monoclinic intermetallic Ir2NiCu2Al5 (space group Cm); vdW-DF2 (remark: doubtful: it includes the strain energy of another functional's geometry); enthalpy of formation -0.50 eV atom⁻¹
tetragonal intermetallic La2HfRh4Sn3 (space group P-4m2); BEEF-vdW; enthalpy of formation -0.75 eV atom⁻¹
rhombohedral Sc2TiLaO6 (scandium titanium lanthanum oxide) (space group R3); r2SCAN+rVV10 (remark: doubtful: it includes the strain energy of another functional's geometry); enthalpy of formation -3.64 eV atom⁻¹
rhombohedral As2Ga4NSb (space group R3m); hybrid DFT (HSE06) (remark: doubtful: it includes the strain energy of another functional's geometry); enthalpy of formation -0.11 eV atom⁻¹